{"formula": "Zr₅Os (001) surface", "sg": "C2/m, monoclinic", "xc": "DFT (r2SCAN)", "workfunction [eV]": 3.59}
{"formula": "Ca₂Y₂Al₄O₁₁ (101̄) surface", "sg": "Cm, monoclinic", "xc": "DFT (r2SCAN)", "γ_surf [J m-2]": 1.41}
{"formula": "CaMg8Cu4", "sg": "I4/mmm", "xc": "DFT (r2SCAN)", "mass density [g/cm3]": 3.33, "formation energy with respect to competing phases [meV per atom]": 44, "cohesive energy of the solid [eV per atom]": 2.48, "density of states at the Fermi level [per eV per atom]": 0.41}
{"formula": "Ho3Pt", "sg": "Pnma", "xc": "DFT (r2SCAN)", "remark": "4f moments left out; the magnetic order is undecided", "largest atom-resolved magnetic moment [μB]": 0.04, "μ_0M [T]": 0.05, "absolute value of the spin polarization at E_F [%]": 16, "energy by which FM order is favored over the best competing order [meV per magnetic atom]": 4}